Crystal; Case; Functional; Remark; Calculated widest gap near the Fermi level [eV]; experiment
monoclinic gallia; N_O defect (site 3 of 3), x_N = 8.33%; HSE06@PBE; doubtful; 2.909; undoped Ga2O3 (monoclinic, C2/m): band gap = 4.9 eV